First-principles data

| formula | space group | system | theory | remark | ΔE_sub [eV] |
|---|---|---|---|---|---|
| monoclinic SnS (tin(II) sulfide) | P2_1/m, no. 11 | Te-on-S substitution (Te_S), 1/16 substitution | LDA | doubtful: it includes the strain energy of another functional's geometry | 1.11 |
| Sr2FeMoO6 | I4/m | Nb substituting for Mo, 1 in 4 | r2SCAN | - | -2.69 |
| rhombohedral V2CS | R-3m, no. 166 | I-on-S substitution (I_S), 1/7 substitution | r2SCAN | - | 3.27 |
| tetragonal CuAl2O4 (copper aluminate) | I4_1/amd, no. 141 | P-on-Al substitution (P_Al), 1/8 substitution | r2SCAN | doubtful: it includes the strain energy of another functional's geometry | 2.42 |
| Cr3Si-type Mo3Pt | - | Li-on-Pt substitution (Li_Pt), 1/8 substitution | SCAN+rVV10 | doubtful: it includes the strain energy of another functional's geometry | 1.95 |
| tetragonal HfPd9Sn2 | P4/mmm, no. 123 | Al-on-Sn substitution (Al_Sn), 1/4 substitution | r2SCAN | - | -0.52 |
| Si | Ia-3 | Pb substituting for Si, 1 in 64 | r2SCAN | - | 1.24 |
| tetragonal TaPd | P4/nmm, no. 129 | Be-on-Pd substitution (Be_Pd), 1/16 substitution | HSE06 | - | 1.33 |
| AgCu2O4 | C2/c | Cd substituting for Cu, 1 in 8 | AM05 | doubtful: it includes the strain energy of another functional's geometry | 0.23 |
| rhombohedral Sb2Se2Te | R3m, no. 160 | I-on-Te substitution (I_Te), 1/7 substitution | r2SCAN+D3(BJ) | - | 0.14 |
| trigonal YSc2Al3N6 | P-3m1, no. 164 | C-on-N substitution (C_N) (next to 6 Al), 1/24 substitution | PBEsol | - | 3.81 |
| monoclinic NbVO5 | C2/m, no. 12 | Mo-on-Nb substitution (Mo_Nb), 1/6 substitution | r2SCAN | doubtful: it includes the strain energy of another functional's geometry | 2.76 |
| tetragonal HgAl2S4 | I-4, no. 82 | Ge-on-Al substitution (Ge_Al) (site 2 of 2), 1/16 substitution | r2SCAN+D3(BJ)-ATM | - | 3.44 |
| Ni3Si | Pm-3m | Ru substituting for Ni, 1 in 24 | r2SCAN | - | 0.93 |
| PdSeO3 | - | P substituting for O (3-fold site) in a sheet, 1 in 18 | r2SCAN | - | 0.63 |
| Cr2AlC | R3m | V substituting for Cr (site 2 of 2), 1 in 14 | OFR2 | - | -0.81 |
| rhombohedral Ca2RhPt3 | R-3m, no. 166 | Ir-on-Pt substitution (Ir_Pt), 1/12 substitution | PET-OMat-S (machine-learned potential) | - | 0.73 |
| trigonal Pd2Au7 | P-31m, no. 162 | Ag-on-Au substitution (Ag_Au) (next to 6 Au and 6 Pd), 1/21 substitution | r2SCAN | - | -0.05 |
| BaSi6 | Cmcm | Ga substituting for Si (site 2 of 3), 1 in 36 | HSE06 | - | -0.50 |
| monoclinic Ag3Al | C2/m, no. 12 | Pb-on-Al substitution (Pb_Al), 1/8 substitution | SevenNet-l3i5 (machine-learned potential) | - | 0.57 |
| TiRhAs | Pnma | Sc substituting for Ti, 1 in 8 | HSE06 | doubtful: it includes the strain energy of another functional's geometry | -0.59 |
| hexagonal Ag3Cu | P-6m2, no. 187 | Zn-on-Cu substitution (Zn_Cu), 1/9 substitution | PET-OMat-S (machine-learned potential) | - | -0.52 |
| Sn2HfF8 | - | Pb-on-Sn substitution (Pb_Sn) in a sheet, 1/8 substitution | PBEsol | - | -0.06 |
| hexagonal Ta2Nb2MoP5 | P-6m2, no. 187 | Pb-on-Ta substitution (Pb_Ta), 1/6 substitution | PBEsol | - | 5.45 |